Calculated properties

Formula & Space group & Case & Functional & Remark & Result \\
\hline
B6AlPSb6 & Imm2 & - & HSE06 & - & theoretical bandgap 1.2 eV \\
Y5P & R-3m & - & r²SCAN+D3(BJ)-ATM & - & density of states within about 0.2 eV of the Fermi energy 1.218 states/eV per atom \\
ScSbS & P4/nmm & - & optPBE-vdW & - & formation enthalpy -1.2 eV atom⁻¹ \\
C3H3P7S3 & P-1 & - & r²SCAN+D3(BJ) & - & formation enthalpy 0.1 eV atom⁻¹ \\
UPdSb2 & P4/nmm & - & mBEEF & - & total magnetic moment per atom 0.0 μB per atom \\
LaGa2 & P6/mmm & ε_[1-100] = +2%, uniaxial & r2SCAN & without LO-TO splitting & ω_max(Γ) 241 cm⁻¹ \\
antifluorite dipotassium hexachlororhenate & Fm-3m & - & PBEsol0 & not the ground state & theoretical bandgap 3.4 eV \\
InAl7As7P & Cm & -1.5% biaxial strain in the (100) plane & PBEsol & doubtful & electron effective mass 0.32 m_e \\
C4Cl2F6Te & C2/c & - & r²SCAN+D3(BJ) & - & formation enthalpy -0.9 eV atom⁻¹ \\
Y2IrPd3 & R-3m & at 4 GPa & r²SCAN+SOC & - & density of states within about 0.2 eV of the Fermi energy 0.738 states/eV per atom \\
AlMnPd6 & P4/mmm & - & PBEsol+SOC & - & density of states within about 0.2 eV of the Fermi energy 0.840 states/eV per atom; maximum site-projected spin moment 3.705 μ_B; largest magnitude of the atomic orbital moment μL 0.011 μ_B \\
Pb2GeSi & R3m & - & PET-MAD-S 1.6 (machine-learned potential) & - & minimum optical phonon frequency ω_min at the Γ point (imaginary modes negative) 21.31 cm⁻¹ \\
Ce2O2Cl5 & Cmmm & biaxially strained by -2.25% in the (010) plane, cell otherwise fixed & PBEsol & - & density of states within about 0.2 eV of the Fermi energy 0.578 states/eV per atom; E_strain 12.33 meV/atom; mean in-plane normal stress in the tension-positive convention -3.735 GPa \\
pseudowollastonite-type strontium metasilicate & - & ε_[010] = +2.4%, uniaxial & r2SCAN & - & E_strain 2.019 meV/atom; stress along the uniaxial loading direction (positive for tension) 1.965 GPa \\
TiNb2WCo2 & I4mm & - & HISS & - & density of states within about 0.4 eV of the Fermi energy 0.593 states/eV per atom \\
TaAu2 & Immm & - & r2SCAN & - & theoretical bandgap 0.0 eV \\